Simulation summary

According to r²SCAN, FeCo<sub>9</sub>Pd<sub>2</sub> (P3m1) (at the lattice parameters of FeCo<sub>9</sub>Ni<sub>2</sub>) has a density of electronic states g(E) within roughly 0.4 eV on either side of the Fermi level of 0.690 states/eV per atom, an electron spin polarization in an energy window around E<sub>F</sub> of -62.17 % and a maximum atom-resolved spin moment of 2.835 μ_B.
According to rev-vdW-DF2, MnS2 (P63mc) has a bulk modulus K of 31 GPa. In the lab, MnS2 (hauerite, Pa-3) shows a bulk modulus of 76 GPa (powder, isothermal, static compression).
According to MACE-MPA-0 (machine-learned potential), HfZrVN<sub>2</sub> (Cm) has a mean atomic volume of 12.9 Å³ per atom.
According to HSE06, In<sub>2</sub>Ga<sub>2</sub>Sb<sub>3</sub>As (Pm) has a calculated E<sub>g</sub> of 0.00 eV.
According to revTPSS, Mg<sub>6</sub>SnSiNF (F-43m) (uniaxial [111] strain of -0.8%) has a calculated E<sub>g</sub> of 0.00 eV.
At the PBEsol level, perovskite cadmium titanate (Pnma) (uniaxial [001] strain of +0.8%) shows an E<sub>onset</sub> (α = 10 μm⁻¹) of 2.574 eV, a reflectance R at λ = 589 nm of 26.85 %, a 589 nm refractive index of 3.151, an absorption index k at 589 nm of 0.001, a 193 nm refractive index of 1.978 and an absorption index k at 193 nm of 1.243.
According to BEEF-vdW, CoSi<sub>4</sub>O<sub>10</sub> (P4/ncc) has a formation enthalpy of -2.30 eV atom⁻¹.
At the PBEsol level, MgHg2F6 (P-31m) (remark: doubtful) shows a ν<sub>VRH</sub> of 0.404, an aggregate shear-wave velocity V<sub>S</sub> of 1.526 km s⁻¹ and a Debye characteristic temperature from elastic data of 213.6 K.
At the r²SCAN level, NaCl-type strontium oxide ((110) plane strained biaxially by +1%) (remark: doubtful) shows a conduction-band effective mass of 0.52 mₑ. Measurements on unstrained SrO (Fm-3m) find an electron mass of 0.77 m_e (polaron, Hall mobility).
At the HSE06 level, MgCdZnS<sub>3</sub> (P6<sub>3</sub>mc) shows a calculated E<sub>g</sub> of 2.88 eV.
At the r²SCAN level, Sn<sub>3</sub>Si<sub>2</sub>GeN<sub>8</sub> (Cm) shows a cell length a of 10.37 Å, a lattice parameter b of 6.059 Å, a unit cell dimension c of 5.990 Å, a crystallographic density D<sub>x</sub> of 6.447 g/cm³, a mean nearest-neighbour (NN) spacing of 1.912 Å and a β (conventional cell) of 125.2 degrees.
According to PBEsol, Fe3C (R-3c) has a density of electronic states g(E) within roughly 0.2 eV on either side of the Fermi level of 0.842 states/eV per atom, an electron spin polarization in an energy window around E<sub>F</sub> of -43.97 % and a maximum atom-resolved spin moment of 1.777 μ_B.
At the HSE06 level, Y2FeCoGe4 (C2, monoclinic) (ordered, space group Amm2) shows a calculated E<sub>g</sub> of 0.00 eV.
At the DD-r2SCANH level, Li<sub>2</sub>TeF<sub>6</sub> (P-31m) (P-31m-ordered, unlike-pair fraction 67%) shows a calculated E<sub>g</sub> of 7.41 eV.
At the r²SCAN level, La4PSe3 (I4/mmm) (+0.75% biaxial strain in the (001) plane) shows a calculated E<sub>g</sub> of 0.00 eV.
At the PBEsol level, Pb<sub>5</sub>Zn<sub>2</sub>Se<sub>2</sub>Te<sub>5</sub> (R3m) (at the lattice parameters of Pb<sub>5</sub>Cd<sub>2</sub>Se<sub>2</sub>Te<sub>5</sub>) shows a calculated E<sub>g</sub> of 0.00 eV.
At the PBEsol level, Fe<sub>2</sub>Pt<sub>2</sub>PdMn<sub>2</sub>Ni (C2/m) shows a bulk modulus K of 174 GPa.
At the HSE06 level, Ga<sub>3</sub>Al<sub>2</sub>P<sub>4</sub>Sb (Imm2) ((001) plane strained biaxially by +4.5%) shows a calculated E<sub>g</sub> of 1.33 eV.
According to r2SCAN+rVV10, Cs2NiRhS4 (P2/c) (-1% uniaxial strain along [010]) has a calculated E<sub>g</sub> of 0.00 eV.
At the r2SCAN+D3(BJ) level, LaZnGeI (R-3m) shows a direction-averaged hole mass m<sub>h</sub> (harmonic mean) of 0.467 mₑ.
At the PBEsol+DMFT level, triiron boride (Fe<sub>3</sub>B) (I-42m) ((100) plane strained biaxially by -3.6%) shows a largest long-lived d-shell local moment in the paramagnetic state of 0.928 μ_B, a largest equal-time local magnetic moment of any d shell of 1.960 μ_B and a mass enhancement m*/m of 2.067.
At the HSE06 level, FeSi-type ruthenium monosilicide (P2<sub>1</sub>3) shows a cell length a of 4.684 Å, a crystallographic density D<sub>x</sub> of 8.350 g/cm³, a mean nearest-neighbour (NN) spacing of 2.362 Å, a d<sub>min</sub>(Si–first shell) of 2.362 Å and a maximum first-shell bond length around silicon of 2.911 Å. Experimentally, it has a = 4.703 Å (FeSi type) and a density of 8.3 g/cm³ (cubic, T^4).
According to r²SCAN, Hf<sub>3</sub>MoSe<sub>6</sub> (R-3) has a mean atomic volume of 22.1 Å³ per atom.
At the LDA level, PdCo<sub>2</sub>PtIn<sub>2</sub> (P3m1) shows a mean atomic volume of 14.5 Å³ per atom.
According to WC, TiRhCoTl (F-43m) has a net magnetic moment μ of 0.25 Bohr magnetons per atom.
At the r2SCAN0 level, Zn2GePbP4 (I-4) shows a calculated E<sub>g</sub> (direct) of 2.032 eV.
According to PET-OMat-S (machine-learned potential), Nb<sub>7</sub>Co<sub>6</sub> μ phase (uniaxial [11-20] strain of +1.5%) has a mean atomic volume of 14.5 Å³ per atom.
At the MACE-MPA-0 (machine-learned potential) level, CsLaTe<sub>2</sub> (P6<sub>3</sub>/mmc) shows a C44 of 12.70 GPa, a ν<sub>VRH</sub> of 0.270, an aggregate compressional wave velocity V<sub>P</sub> of 3.047 km s⁻¹, an aggregate shear-wave velocity V<sub>S</sub> of 1.712 km s⁻¹ and a Debye characteristic temperature from elastic data of 160.1 K.
At the PBEsol level, Cs<sub>2</sub>LiCrBr<sub>6</sub> (P-3m1) (parallel magnetic moments) shows a maximum atom-resolved spin moment of 2.883 μ_B.
At the r²SCAN level, Ir<sub>3</sub>Si<sub>4</sub> (R-3m) shows a density of electronic states g(E) within roughly 0.2 eV on either side of the Fermi level of 0.263 states/eV per atom.
According to rVV10, C<sub>27</sub>H<sub>22</sub>N<sub>2</sub>O (P-1) (pressure: 3 GPa) has a direction-averaged hole mass m<sub>h</sub> (harmonic mean) of 2.025 mₑ.
According to PET-OMat-S (machine-learned potential), InGaS<sub>3</sub> (P6<sub>1</sub>) has a mean atomic volume of 24.9 Å³ per atom.